Calculated properties

* trigonal Zr2NbBeB5 [P3m1]: r²SCAN r2SCAN plasma frequency 3.40 eV, 300 K resistivity of 8-nm-wide square nanowires calculated with the r²SCAN functional 39.6 micro-ohm cm, electrical resistivity due to phonon scattering at 77 K, calculated with Ziman's formula and the r2SCAN functional 0.56 micro-ohm cm, Drude mean free time of electrons at 300 K from the r2SCAN functional 38.4 fs, r2SCAN phonon-limited TCR at 300 K 0.508 % per K, ρ_max/ρ_min over crystal directions in r2SCAN 1.17
* triclinic ordered Li2HfW0.125Mo0.875O6 [P1]: r2SCAN+U E_f -2.66 eV/atom
* tetragonal Th2SnN2 [I4/mmm]: r2SCAN+rVV10 intraband plasma frequency maximised over crystal directions 4.93 eV, plasma frequency anisotropy (ωp,max − ωp,min) 3.24 eV
* orthorhombic La2Rh5PtB4 [Pmmm]: r²SCAN ρ 10.33 g/cm3, energy relative to competing phases 58 meV/atom, cohesive energy (E_coh) 6.18 eV/atom, DOS(EF) 0.32 per eV per atom